Simulation summary

According to r²SCAN+rVV10, initially bare tetragonal SrTiO3(001), TiO2-ended, after adsorbing 14.9 HF per nm² (1.21 nm² cell) (remark: a rebuilt layer, which a real surface needn't reach) has a number of broken back bonds in the cell of 30. At the r²SCAN+rVV10 level, ruthenium (10-10) surface, bare before adsorption, with 8.7 × 10¹⁴ I atoms/cm² adsorbed (0.92 nm² slab cell) (remark: its electronic state is in doubt; r2SCAN+rVV10's magnetism here may be an artefact) shows a number of broken back bonds in the cell of 0. According to r²SCAN+rVV10, rhodium (111) surface, bare before adsorption, with 1.3 × 10¹⁴ S atoms/cm² adsorbed (0.75 nm² slab cell) (remark: r2SCAN+rVV10's magnetism here may be an artefact) has a number of broken back bonds in the cell of 0. According to r²SCAN+rVV10, initially bare Ta(110), after adsorbing 6.5 O per nm² (0.92 nm² cell) has a number of broken back bonds in the cell of 0. At the r²SCAN+rVV10 level, Ge(110) with one H on every top Ge atom after H→Br exchange of 2.2 per nm² (1.36 nm² slab cell) shows a number of broken back bonds in the cell of 0. According to r²SCAN+rVV10, structurally rearranged fluorine-bearing amorphous HfO2 that has adsorbed 5.0 HF molecules per square nanometer (1.20 nm² slab cell) (remark: a rebuilt layer, which a real surface needn't reach; one patch of a glass that a learned potential made) has a number of broken back bonds in the cell of 8. At the r²SCAN+rVV10 level, bare rutile SnO2(110) after adsorption of 1.6 H per nm² (1.29 nm² slab cell) (remark: electrons probably enter the slab's conduction band, so it's sensitive to the cell and method; sensitive to the slab's thickness) shows a number of broken back bonds in the cell of 0. According to r²SCAN+rVV10, HCl-dosed hydroxylated m-ZrO2(001), 7.5 bridging OH/nm² before dosing and 1.9 HCl/nm² adsorbed (1.07 nm² slab cell) has a number of broken back bonds in the cell of 0. According to r²SCAN+rVV10, initially bare anatase TiO2(001) after replacing 1.6 O per nm² with S (1.28 nm² slab cell) (remark: the starting surface has a lower form) has a number of broken back bonds in the cell of 0. According to r²SCAN+rVV10, F/O/Ir(111) with θ_O = 0.25 ML (fcc, 2×2) and 23.6 F nm⁻² (1.02 nm² slab cell) (remark: a rebuilt layer, which a real surface needn't reach) has a number of broken back bonds in the cell of 40. At the r²SCAN+rVV10 level, initially bare GaAs(110), after adsorbing 2.2 O per nm² (1.35 nm² cell) (remark: a rebuilt layer, which a real surface needn't reach) shows a number of broken back bonds in the cell of 3. According to r²SCAN+rVV10, TiSi2(C54)(001), rearranged from the bare surface, at 7.7 adsorbed N per nm² (1.57 nm² slab cell) (remark: a rebuilt layer, which a real surface needn't reach) has a number of broken back bonds in the cell of 21. According to r²SCAN+rVV10, clean CoSi2(111) (Si-Co-Si trilayer at the surface) after uptake of 8.2 S/nm² (1.10 nm² slab cell) (remark: a rebuilt layer, which a real surface needn't reach) has a number of broken back bonds in the cell of 8.